Relaxed structures from a DFT study of Tl on Si's site at the 30° Shockley partial in Si (Fd-3m)

They can include metastable forms and reference structures, such as a clean host or a free molecule. Learned potentials proposed many of the starting structures, and made any amorphous part.

The defect in the dipole's cell (Si575Tl, charge +1), relaxed in r2SCAN:
576
Lattice="20.5541 -18.8822 0.9265 19.5229 18.8822 -0.7957 0 0 15.3992" pbc="T T T"
Si 11.989 9.028 -0.326
Si 27.568 9.822 -0.257
Si 16.499 5.889 -0.156
Si 25.385 6.668 -0.166
Si 25.363 9.017 -0.181
Si 14.229 9.809 -0.213
Si 14.254 12.181 -0.201
Si 16.551 3.532 -0.086
Si 23.229 3.528 -0.064
Si 23.174 5.881 -0.121
Si 18.725 6.668 -0.126
Si 18.706 9.025 -0.145
Si 20.93 9.806 -0.137
Si 20.938 12.163 -0.113
Si 23.158 12.948 -0.135
Si 16.496 12.958 -0.131
Si 16.556 15.321 -0.061
Si 23.194 15.304 -0.072
Si 21.02 2.74 -0.044
Si 18.8 16.109 -0.031
Si 12.38 -0.411 0.14
Si 18.914 -0.397 0.084
Si 14.551 0.389 0.068
Si 21.119 0.386 0.066
Si 12.422 -2.779 0.267
Si 25.757 -2.752 0.253
Si 28.055 -6.701 0.396
Si 10.288 -6.036 0.439
Si 10.284 -3.727 0.436
Si 30.256 -3.53 0.42
Si 30.279 -5.899 0.492
Si 8.048 -6.728 0.557
Si 32.518 -2.913 0.702
Si 5.878 -2.774 0.668
Si 5.956 -0.393 0.843
Si 3.792 0.41 0.934
Si 39.557 -0.405 1.061
Si 37.367 0.412 1.11
Tl 32.772 -0.404 1.218
Si 4.067 2.764 1.159
Si 6.335 3.528 1.24
Si 6.377 5.892 1.316
Si 33.13 3.588 1.455
Si 33.14 5.936 1.496
Si 8.626 6.643 1.516
Si 28.703 6.714 1.624
Si 28.689 9.053 1.64
Si 10.871 9.834 1.574
Si 9.187 -0.625 1.715
Si 10.951 2.693 1.678
Si 30.913 2.863 1.698
Si 13.136 5.88 1.675
Si 26.508 5.892 1.748
Si 15.355 9.032 1.726
Si 13.174 3.516 1.76
Si 26.552 3.538 1.804
Si 19.843 5.881 1.809
Si 15.366 6.668 1.753
Si 22.061 6.663 1.803
Si 22.038 9.016 1.785
Si 17.587 9.812 1.774
Si 24.254 9.798 1.752
Si 24.254 12.147 1.772
Si 17.604 12.174 1.797
Si 19.835 12.954 1.819
Si 24.479 0.387 1.949
Si 17.68 2.745 1.862
Si 24.352 2.741 1.861
Si 19.898 3.526 1.869
Si 19.886 15.313 1.889
Si 22.113 16.106 1.875
Si 15.597 -0.399 2.042
Si 22.272 -0.401 1.982
Si 28.787 -0.393 1.982
Si 11.247 0.367 2.037
Si 17.802 0.392 2.005
Si 17.974 -16.101 2.099
Si 20.199 -15.314 2.076
Si 20.177 -3.534 2.114
Si 15.725 -2.753 2.129
Si 22.395 -2.754 2.119
Si 20.247 -12.955 2.154
Si 15.826 -12.155 2.211
Si 22.475 -12.177 2.167
Si 15.823 -9.805 2.235
Si 22.486 -9.817 2.198
Si 18.04 -9.023 2.195
Si 24.718 -9.044 2.242
Si 18.015 -6.67 2.182
Si 24.702 -6.682 2.223
Si 13.571 -5.905 2.246
Si 20.233 -5.889 2.171
Si 13.527 -3.552 2.193
Si 26.895 -3.537 2.22
Si 26.932 -5.901 2.298
Si 9.17 -2.885 2.327
Si 29.119 -2.72 2.297
Si 29.196 -9.858 2.399
Si 11.388 -9.066 2.356
Si 11.376 -6.727 2.374
Si 31.436 -6.666 2.453
Si 6.943 -5.958 2.5
Si 6.962 -3.619 2.543
Si 30.768 0.65 2.474
Si 33.684 -5.9 2.635
Si 33.719 -3.519 2.692
Si 7.258 0.365 2.692
Si 35.988 -2.76 2.786
Si 2.724 -0.408 2.851
Si 0.535 0.404 2.902
Si 36.255 -0.404 3.012
Si 7.48 2.705 3.147
Si 34.155 0.541 3.28
Si 34.231 2.865 3.385
Si 32.031 6.718 3.438
Si 9.749 3.431 3.534
Si 9.753 5.822 3.474
Si 11.99 9.027 3.525
Si 29.792 3.724 3.583
Si 29.789 6.033 3.566
Si 11.988 6.646 3.574
Si 14.226 9.817 3.635
Si 27.583 9.809 3.591
Si 14.319 2.736 3.726
Si 27.655 2.762 3.733
Si 16.495 5.885 3.694
Si 23.184 5.88 3.726
Si 18.721 6.666 3.723
Si 25.395 6.672 3.679
Si 18.706 9.025 3.701
Si 25.369 9.022 3.667
Si 20.93 9.807 3.71
Si 14.245 12.191 3.652
Si 20.945 12.165 3.733
Si 23.168 12.949 3.711
Si 16.488 12.962 3.72
Si 21.028 2.741 3.804
Si 16.544 3.526 3.765
Si 23.237 3.526 3.783
Si 16.537 15.325 3.792
Si 23.216 15.307 3.771
Si 18.781 16.109 3.822
Si 18.956 -0.395 3.921
Si 25.501 -0.406 3.935
Si 14.44 0.386 3.949
Si 21.16 0.388 3.903
Si 27.668 0.393 3.882
Si 21.283 -16.112 3.995
Si 23.524 -15.319 4.017
Si 19.056 -2.749 4.029
Si 12.228 -0.429 4.046
Si 16.918 -15.268 4.051
Si 23.579 -12.96 4.095
Si 16.936 -12.923 4.122
Si 19.153 -12.152 4.088
Si 19.153 -9.8 4.118
Si 21.374 -9.026 4.119
Si 21.349 -6.671 4.105
Si 16.903 -5.89 4.108
Si 23.573 -5.898 4.132
Si 16.848 -3.537 4.054
Si 23.52 -3.543 4.068
Si 12.416 -2.775 4.124
Si 25.739 -2.752 4.108
Si 25.821 -12.187 4.159
Si 25.843 -9.82 4.181
Si 14.714 -9.027 4.171
Si 14.693 -6.677 4.159
Si 28.088 -6.662 4.248
Si 12.51 -9.832 4.253
Si 28.083 -9.042 4.296
Si 10.245 -5.916 4.295
Si 30.326 -5.839 4.343
Si 10.226 -3.555 4.299
Si 30.338 -3.447 4.281
Si 8.046 -6.727 4.408
Si 5.92 -2.794 4.509
Si 32.62 -2.709 4.628
Si 6.137 -0.432 4.63
Si 3.93 0.392 4.736
Si 39.49 -0.405 4.935
Si 30.899 0.642 4.865
Si 37.291 0.41 5.005
Si 4.088 2.756 4.998
Si 32.968 -0.38 5.065
Si 6.35 3.52 5.072
Si 6.387 5.888 5.157
Si 33.126 3.666 5.309
Si 30.928 2.906 5.435
Si 33.138 5.99 5.358
Si 8.632 6.645 5.36
Si 10.873 9.842 5.422
Si 10.924 2.679 5.542
Si 13.127 5.867 5.528
Si 28.695 6.727 5.527
Si 28.687 9.062 5.515
Si 13.16 3.5 5.614
Si 26.5 5.898 5.605
Si 15.36 6.661 5.6
Si 22.063 6.662 5.648
Si 15.354 9.027 5.57
Si 22.038 9.015 5.632
Si 17.587 9.807 5.62
Si 24.254 9.795 5.601
Si 24.251 12.143 5.625
Si 17.607 12.168 5.64
Si 28.947 -0.363 5.747
Si 17.686 2.745 5.707
Si 24.344 2.744 5.72
Si 19.902 3.528 5.716
Si 26.542 3.546 5.655
Si 19.846 5.882 5.654
Si 19.838 12.953 5.662
Si 19.894 15.311 5.727
Si 22.123 16.107 5.713
Si 15.632 -0.4 5.847
Si 17.829 0.393 5.826
Si 20.19 -15.313 5.934
Si 22.237 -0.402 5.865
Si 24.429 0.391 5.853
Si 17.962 -16.108 5.964
Si 20.241 -12.955 6.007
Si 22.47 -12.171 6.02
Si 22.488 -9.812 6.048
Si 18.042 -9.017 6.049
Si 18.014 -6.666 6.037
Si 20.23 -5.887 6.024
Si 13.533 -3.555 6.042
Si 20.173 -3.534 5.968
Si 15.731 -2.753 5.971
Si 22.388 -2.754 5.974
Si 11.093 0.347 5.986
Si 15.832 -12.139 6.063
Si 15.827 -9.793 6.089
Si 24.721 -9.034 6.094
Si 24.711 -6.672 6.071
Si 13.575 -5.907 6.089
Si 26.945 -5.883 6.145
Si 26.911 -3.517 6.065
Si 29.146 -2.697 6.138
Si 29.201 -9.855 6.246
Si 11.388 -9.067 6.183
Si 11.379 -6.73 6.176
Si 31.442 -6.657 6.306
Si 9.145 -2.876 6.304
Si 6.937 -5.961 6.355
Si 6.944 -3.624 6.421
Si 33.686 -5.893 6.498
Si 33.725 -3.521 6.572
Si 2.78 -0.406 6.64
Si 7.099 0.394 6.641
Si 35.989 -2.76 6.655
Si 0.585 0.403 6.705
Si 36.156 -0.397 6.92
Si 9.146 -0.623 6.957
Si 7.452 2.723 7.016
Si 33.952 0.429 7.064
Si 34.165 2.791 7.194
Si 9.747 5.828 7.326
Si 32.024 6.739 7.301
Si 9.735 3.441 7.389
Si 29.843 3.571 7.427
Si 29.826 5.926 7.415
Si 11.984 6.648 7.422
Si 11.992 9.027 7.371
Si 27.567 9.825 7.445
Si 16.501 5.887 7.539
Si 25.383 6.67 7.534
Si 25.362 9.019 7.519
Si 14.231 9.808 7.482
Si 14.258 12.177 7.495
Si 14.332 2.735 7.572
Si 27.658 2.768 7.578
Si 16.552 3.53 7.611
Si 23.228 3.53 7.637
Si 23.173 5.883 7.579
Si 18.726 6.667 7.572
Si 18.707 9.024 7.55
Si 20.931 9.805 7.559
Si 20.94 12.162 7.582
Si 23.159 12.947 7.561
Si 16.5 12.952 7.566
Si 16.561 15.312 7.635
Si 23.195 15.303 7.624
Si 27.825 0.421 7.675
Si 21.019 2.742 7.657
Si 18.803 16.105 7.666
Si 21.295 -16.113 7.839
Si 12.381 -0.412 7.84
Si 18.911 -0.396 7.786
Si 25.62 -0.397 7.752
Si 14.552 0.388 7.768
Si 21.114 0.388 7.77
Si 16.866 -15.309 7.906
Si 23.535 -15.322 7.856
Si 23.585 -12.963 7.938
Si 19.136 -12.169 7.94
Si 16.839 -3.533 7.907
Si 23.528 -3.536 7.915
Si 19.047 -2.748 7.881
Si 16.914 -12.951 7.973
Si 25.827 -12.193 8.002
Si 19.147 -9.811 7.968
Si 25.845 -9.825 8.028
Si 14.708 -9.025 8.024
Si 21.371 -9.03 7.97
Si 14.682 -6.677 8.014
Si 21.353 -6.673 7.954
Si 16.892 -5.887 7.961
Si 23.579 -5.894 7.98
Si 12.422 -2.779 7.966
Si 25.754 -2.748 7.955
Si 12.492 -9.802 8.112
Si 28.083 -9.044 8.144
Si 28.085 -6.663 8.098
Si 10.288 -6.036 8.14
Si 10.284 -3.728 8.136
Si 30.324 -3.449 8.14
Si 30.32 -5.84 8.195
Si 8.048 -6.726 8.258
Si 5.879 -2.775 8.364
Si 32.595 -2.716 8.503
Si 5.96 -0.394 8.534
Si 3.798 0.411 8.622
Si 39.565 -0.41 8.751
Si 37.377 0.399 8.8
Si 4.069 2.764 8.857
Si 6.337 3.529 8.937
Si 32.813 -0.379 8.978
Si 6.379 5.893 9.014
Si 33.117 3.614 9.155
Si 33.136 5.953 9.197
Si 8.627 6.645 9.213
Si 28.697 6.725 9.335
Si 28.687 9.062 9.346
Si 10.874 9.835 9.269
Si 9.186 -0.626 9.412
Si 10.95 2.692 9.376
Si 30.911 2.875 9.382
Si 13.136 5.877 9.373
Si 15.368 6.661 9.448
Si 15.36 9.021 9.417
Si 13.174 3.514 9.458
Si 26.549 3.544 9.507
Si 19.842 5.883 9.509
Si 26.504 5.897 9.451
Si 22.06 6.664 9.503
Si 22.037 9.017 9.484
Si 17.59 9.806 9.471
Si 24.254 9.799 9.452
Si 24.253 12.148 9.472
Si 17.609 12.166 9.494
Si 19.839 12.949 9.516
Si 17.68 2.746 9.562
Si 24.35 2.745 9.564
Si 19.898 3.528 9.57
Si 19.891 15.306 9.585
Si 22.117 16.104 9.572
Si 15.596 -0.398 9.743
Si 22.268 -0.4 9.686
Si 28.83 -0.38 9.667
Si 11.246 0.366 9.736
Si 17.8 0.393 9.707
Si 24.472 0.391 9.658
Si 17.973 -16.115 9.797
Si 20.196 -15.316 9.776
Si 20.175 -3.534 9.814
Si 15.725 -2.752 9.83
Si 22.391 -2.753 9.819
Si 20.244 -12.959 9.852
Si 15.824 -12.153 9.913
Si 22.473 -12.177 9.866
Si 15.823 -9.804 9.936
Si 22.487 -9.818 9.896
Si 18.039 -9.023 9.895
Si 24.719 -9.041 9.941
Si 18.014 -6.67 9.882
Si 24.705 -6.679 9.92
Si 13.57 -5.903 9.948
Si 20.231 -5.888 9.87
Si 13.527 -3.55 9.894
Si 26.897 -3.531 9.918
Si 26.937 -5.894 9.996
Si 9.17 -2.885 10.027
Si 29.121 -2.709 9.996
Si 30.893 0.611 9.981
Si 29.2 -9.855 10.096
Si 11.385 -9.057 10.064
Si 11.374 -6.721 10.079
Si 31.448 -6.665 10.15
Si 6.942 -5.957 10.201
Si 6.961 -3.619 10.242
Si 33.699 -5.913 10.335
Si 33.75 -3.547 10.403
Si 7.255 0.364 10.39
Si 36.016 -2.778 10.493
Si 2.742 -0.41 10.539
Si 0.561 0.401 10.583
Si 36.304 -0.423 10.712
Si 34.141 0.382 10.799
Si 7.478 2.703 10.845
Si 34.209 2.76 11.021
Si 32.03 6.716 11.141
Si 9.748 3.429 11.232
Si 9.752 5.819 11.172
Si 11.99 9.022 11.221
Si 29.799 3.711 11.275
Si 29.792 6.021 11.265
Si 11.987 6.642 11.271
Si 14.233 9.794 11.329
Si 27.581 9.812 11.297
Si 14.259 12.157 11.337
Si 14.318 2.737 11.426
Si 27.658 2.764 11.433
Si 16.494 5.885 11.394
Si 23.182 5.883 11.427
Si 18.72 6.666 11.424
Si 25.393 6.674 11.382
Si 18.705 9.024 11.403
Si 25.367 9.024 11.369
Si 20.93 9.807 11.411
Si 20.945 12.164 11.434
Si 16.496 12.946 11.42
Si 23.167 12.949 11.412
Si 21.027 2.743 11.505
Si 16.543 3.526 11.466
Si 23.236 3.528 11.485
Si 16.552 15.306 11.493
Si 23.216 15.307 11.472
Si 18.794 16.102 11.521
Si 18.954 -0.394 11.623
Si 25.528 -0.402 11.627
Si 14.437 0.387 11.65
Si 21.158 0.389 11.607
Si 27.703 0.396 11.567
Si 21.286 -16.114 11.69
Si 16.89 -15.314 11.745
Si 23.525 -15.32 11.715
Si 19.055 -2.748 11.729
Si 12.225 -0.428 11.747
Si 16.922 -12.956 11.817
Si 23.58 -12.961 11.793
Si 19.14 -12.17 11.786
Si 19.146 -9.813 11.816
Si 21.369 -9.033 11.818
Si 21.347 -6.676 11.803
Si 16.903 -5.89 11.808
Si 23.571 -5.9 11.829
Si 16.848 -3.537 11.754
Si 23.518 -3.543 11.765
Si 12.414 -2.774 11.824
Si 25.737 -2.751 11.804
Si 25.821 -12.189 11.857
Si 25.842 -9.822 11.879
Si 14.714 -9.027 11.871
Si 14.693 -6.677 11.86
Si 28.087 -6.667 11.945
Si 12.511 -9.833 11.957
Si 28.082 -9.046 11.993
Si 10.243 -5.913 11.999
Si 30.326 -5.85 12.036
Si 10.224 -3.552 12.001
Si 30.34 -3.462 11.975
Si 8.044 -6.724 12.111
Si 5.919 -2.793 12.209
Si 32.63 -2.746 12.316
Si 6.136 -0.432 12.331
Si 3.929 0.39 12.437
Si 30.952 0.598 12.444
Si 39.544 -0.414 12.619
Si 33.018 -0.418 12.686
Si 37.372 0.399 12.667
Si 4.087 2.754 12.697
Si 6.349 3.517 12.771
Si 6.385 5.884 12.856
Si 33.141 3.606 12.968
Si 33.147 5.947 13.042
Si 30.944 2.85 13.106
Si 8.631 6.639 13.058
Si 10.87 9.83 13.118
Si 10.922 2.679 13.242
Si 13.126 5.869 13.228
Si 28.701 6.715 13.227
Si 28.69 9.054 13.216
Si 13.158 3.5 13.314
Si 26.502 5.897 13.305
Si 15.36 6.66 13.304
Si 22.062 6.663 13.349
Si 15.354 9.024 13.274
Si 22.036 9.016 13.334
Si 17.588 9.805 13.324
Si 24.252 9.796 13.302
Si 24.249 12.144 13.327
Si 17.609 12.166 13.346
Si 28.999 -0.372 13.418
Si 17.684 2.746 13.408
Si 24.348 2.743 13.42
Si 19.9 3.528 13.417
Si 26.546 3.544 13.355
Si 19.844 5.883 13.356
Si 19.84 12.951 13.366
Si 19.896 15.309 13.431
Si 22.124 16.107 13.415
Si 15.631 -0.399 13.547
Si 17.826 0.393 13.527
Si 24.446 0.389 13.546
Si 20.194 -15.313 13.629
Si 22.248 -0.402 13.562
Si 17.973 -16.114 13.651
Si 20.242 -12.957 13.703
Si 22.47 -12.173 13.718
Si 22.486 -9.814 13.746
Si 18.041 -9.024 13.747
Si 18.014 -6.67 13.736
Si 20.23 -5.89 13.723
Si 13.533 -3.555 13.742
Si 20.173 -3.535 13.666
Si 15.73 -2.754 13.671
Si 22.39 -2.755 13.673
Si 11.09 0.348 13.687
Si 15.831 -12.154 13.756
Si 15.825 -9.804 13.786
Si 24.718 -9.039 13.792
Si 24.707 -6.676 13.767
Si 13.575 -5.908 13.789
Si 26.939 -5.893 13.84
Si 26.902 -3.525 13.757
Si 29.136 -2.715 13.819
Si 29.196 -9.863 13.944
Si 11.389 -9.07 13.885
Si 11.379 -6.732 13.877
Si 31.436 -6.672 14.002
Si 9.143 -2.874 14.006
Si 6.935 -5.959 14.057
Si 6.942 -3.622 14.123
Si 33.695 -5.944 14.173
Si 33.742 -3.586 14.235
Si 35.995 -2.772 14.346
Si 2.783 -0.406 14.35
Si 7.094 0.394 14.346
Si 0.59 0.399 14.411
Si 36.26 -0.409 14.565
Si 34.112 0.439 14.591
Si 9.143 -0.622 14.66
Si 7.45 2.723 14.717
Si 34.195 2.789 14.877
Si 9.745 5.828 15.027
Si 32.034 6.71 14.988
Si 9.733 3.441 15.09
Si 29.861 3.529 15.113
Si 29.838 5.895 15.108
Si 11.983 6.648 15.124
Si 14.331 2.737 15.272
Si 27.665 2.76 15.274
Si 25.64 -0.4 15.443
Si 27.856 0.416 15.354
Si 21.294 -16.116 15.535
Si 16.881 -15.301 15.594
Si 23.533 -15.326 15.556
Si 23.58 -12.969 15.637
Si 19.143 -12.166 15.638
Si 16.839 -3.536 15.605
Si 23.53 -3.537 15.614
Si 19.048 -2.75 15.58
Si 16.923 -12.945 15.67
Si 25.82 -12.205 15.702
Si 19.15 -9.809 15.667
Si 25.832 -9.84 15.727
Si 14.708 -9.032 15.72
Si 21.373 -9.029 15.669
Si 14.682 -6.681 15.712
Si 21.354 -6.672 15.653
Si 16.893 -5.89 15.659
Si 23.58 -5.894 15.679
Si 12.497 -9.823 15.805
Si 28.067 -9.07 15.843
